| crystal | symmetry | case | functional | result |
|---|---|---|---|---|
| TiWRhAl3 | Amm2 | - | DFT-PBEsol | lowest optical phonon at the zone centre (negative if imaginary) 134.5 cm⁻¹ |
| ordered Al0.5In0.5GaS2Se | P1 | +2.4% uniaxial strain along [010] | hybrid DFT (HSE06) | lattice constant a 6.691 Å; lattice constant b 6.846 Å; lattice constant c 6.777 Å; density 3.809 g/cm³; mean distance to the nearest neighbour 2.330 Å; shortest distance from Se to its first shell of neighbours 2.321 Å |